[r²SCAN+rVV10] polar orthorhombic (Pca21) ZrO2 with Ba on 6.25% of the cation sites and compensating vacancies on 3.12% of the O sites, polar-phase (111) in-plane lattice, ε∥ = -2%, this phase in its lowest-energy epitaxial orientation, single quasirandom Zr30Ba2O62 supercell (remark: not checked against measurements): energy referenced to the polar Pca21 film = 0.0 meV per formula unit
[rev-vdW-DF2//r²SCAN+rVV10] O/Au(111) with 4.6 O atoms nm⁻² adsorbed on the originally clean surface, reaction O(g) → O(surface), simulation cell with a 0.87 nm² cross-section parallel to the surface (remark: r2SCAN+rVV10 missed its lab check; a rebuilt layer, which a real surface needn't reach): avg. reaction energy, zero to current coverage = -3.17 eV
[r²SCAN+rVV10] freestanding (101)-oriented tetragonal HfO2 (P42/nmc) thin film with a thickness of 6 cation layers, Miller indices referred to the 3.6 × 3.6 × 5.2 Å cell, unpassivated, 1 Zr_Hf per 45 Å² surface cell, dopants in the outermost cation layer (remark: not checked against measurements; the doped film is only metastable): mean Δ bond vector, doped vs undoped, in cation layer 1 from the dopant-side face = 0.03 Å, mean Δ bond vector, doped vs undoped, in cation layer 2 from the dopant-side face = 0.01 Å, mean Δ bond vector, doped vs undoped, in cation layer 3 from the dopant-side face = 0.01 Å, mean Δ bond vector, doped vs undoped, in cation layer 4 from the dopant-side face = 0.00 Å, mean Δ bond vector, doped vs undoped, in cation layer 5 from the dopant-side face = 0.00 Å, mean Δ bond vector, doped vs undoped, in cation layer 6 from the dopant-side face = 0.00 Å
[HSE06 on r²SCAN geometries] amorphous In-Ga-Zn oxide (In:Ga:Zn = 1:2:1), O atom (bonded to 1 Ga and 3 Zn; 3.46 Å from the defect) at an O vacancy (charge 0; the missing O was bonded to 2 Ga and 2 Zn; nearest metals Ga at 1.3 Å, Zn at 1.8 Å, Zn at 2.0 Å, Ga at 2.4 Å and Ga at 3.2 Å) (remark: such values missed their lab check; a learned potential made the glass; includes a lasting rearrangement of the glass): C_Q(¹⁷O) = 2.61 MHz
[rev-vdW-DF2] cyclo-CCCCCHCH adsorbed on the Si/Ti-terminated Ti5Si3(0001) surface (remark: the program warned about an electronic state): q_Bader(ads) = -2.80 e, ΔΦ (after minus before adsorption) at one adsorbate per 1.44 nm² = -0.02 eV, maximum harmonic vibrational wavenumber of the adsorbate = 3079 1/cm
[HSE06] GaN, Fe_{Ga}-Al_{Ga} associate, charge 0, spin 5/2, about C1 symmetry, nucleus: Ga with 4 N at 1.94 to 1.96 Å, 3.17 Å from the atom with the most spin (remark: the isotropic part lacks core polarization): gallium-69 hyperfine parameter along the principal axis of weakest coupling = 4.81 MHz, intermediate-magnitude principal value of the ⁶⁹Ga hyperfine tensor = 5.54 MHz, ⁶⁹Ga A-tensor eigenvalue of largest magnitude = 7.99 MHz
[DD-r²SCAN] β-Ga2O3 in C2/m, monoclinic, Ir_{Ga} defect, Ga site with 6 O ligands, mean bond length 2.00 Å, net spin moment 2 μB when the charge is +2 and 1 μB when it is +1 (remark: the host also self-traps holes; such values missed their lab check): vertical PL energy, valence band hole captured by the defect at q = +1 = 0.81 eV, vertical photoionization energy for hole emission from charge state +2 = 2.45 eV
[optB88-vdW//rev-vdW-DF2] CH3CH(CH3)NCH2 on Al-terminated NiAl(100) (remark: the same calculation in rev-vdW-DF2 missed its lab check): adsorption energy E_ads (negative = bound) = -2.85 eV, energy of formation from CH4(g), NH3(g) and H2(g) = 1.26 eV